DFT results

PdSn2 [Cmce] by DFT-r2SCAN -> bulk modulus K 93 GPa
LiAl3SiB2O10 [Pc] by DFT-r2SCAN -> total magnetic moment per atom 0.00 μB/atom